First-principles data

HISS predicts that orthorhombic AlCuSSe [I2_12_12_1, no. 24] has a theoretical widest gap near the Fermi level of 3.263 eV and a theoretical gap between filled and empty levels of 3.263 eV.